DFT results

At the DFT (r2SCAN) level, the (100) surface of Nb3Al2 in P4/mbm (10.4 Å film) shows a nearest-neighbor distance averaged over all atoms of 2.623 Å, a distance between the top and bottom atomic planes of the slab of 9.230 Å and a shortest interatomic distance of 2.534 Å.
At the hybrid DFT (HSE06) level, the (010) LiMnF4 surface in P21/c (9.3 Å slab) shows a nearest-neighbor distance averaged over all atoms of 1.848 Å, a distance between the top and bottom atomic planes of the slab of 9.065 Å and a shortest interatomic distance of 1.809 Å.
At the DFT (r2SCAN) level, the (010) CaLaNiCu surface in Amm2 (3.9 Å slab) shows a nearest-neighbor distance averaged over all atoms of 2.646 Å, a distance between the top and bottom atomic planes of the slab of 2.721 Å and a shortest interatomic distance of 2.483 Å.
At the DFT (r2SCAN) level, the (110) La5YAg4 surface in P4/mmm (10.6 Å slab) shows a nearest-neighbor distance averaged over all atoms of 3.164 Å, a distance between the top and bottom atomic planes of the slab of 8.366 Å and a shortest interatomic distance of 3.097 Å.
According to hybrid DFT (HSE06), the (100) LiAg3Cl4 surface in I-42m (8.7 Å slab) has a nearest-neighbor distance averaged over all atoms of 2.371 Å, a distance between the top and bottom atomic planes of the slab of 8.956 Å and a shortest interatomic distance of 2.262 Å.
According to hybrid DFT (HSE06), the (010) facet of potassium dititanate (K2Ti2O5) in C2/m (7.5 Å slab) has a nearest-neighbor distance averaged over all atoms of 1.958 Å, a distance between the top and bottom atomic planes of the slab of 6.141 Å and a shortest interatomic distance of 1.693 Å.
According to DFT (r2SCAN), the (100) ScPtIn2 surface in I4/mmm (11.2 Å slab) has a nearest-neighbor distance averaged over all atoms of 2.851 Å, a distance between the top and bottom atomic planes of the slab of 9.567 Å and a shortest interatomic distance of 2.656 Å.
According to hybrid DFT (HSE06), the (010) facet of sodium peroxide (NaO) in Immm (4.8 Å slab) has a nearest-neighbor distance averaged over all atoms of 1.868 Å, a distance between the top and bottom atomic planes of the slab of 3.425 Å and a shortest interatomic distance of 1.502 Å.
According to DFT-PBEsol, a (110)-cut slab of Nb5Pd4As4 (thickness ≈ 7 Å, Au substituted for the outermost Pd) has a nearest-neighbor distance averaged over all atoms of 2.557 Å, a vertical height h between the lowest and highest atoms of 7.617 Å and a distance from a substituent to the closest unsubstituted atom of the slab of 2.667 Å.
According to DFT (r2SCAN), the (0001) Au2Cu3 surface in R-3m (7.1 Å slab) has a nearest-neighbor distance averaged over all atoms of 2.515 Å, a distance between the top and bottom atomic planes of the slab of 5.944 Å and a shortest interatomic distance of 2.427 Å.
According to DFT (r2SCAN), the (100) Ti2Ag3 surface in P4/nmm (6.7 Å slab) has a nearest-neighbor distance averaged over all atoms of 2.750 Å, a distance between the top and bottom atomic planes of the slab of 5.234 Å and a shortest interatomic distance of 2.676 Å.
According to DFT (r2SCAN), the (101) Nb2Co surface in I4/mcm (7.7 Å slab) has a nearest-neighbor distance averaged over all atoms of 2.463 Å, a distance between the top and bottom atomic planes of the slab of 6.192 Å and a shortest interatomic distance of 2.388 Å.